Calculated properties

1. alpha-cristobalite silica, (100) slab, 5.0-Å-thick slab: hybrid DFT (HSE06) theoretical band-gap energy 7.53 eV [lab value: bulk SiO2 (phase not stated): band gap 9.0 eV (300 K)]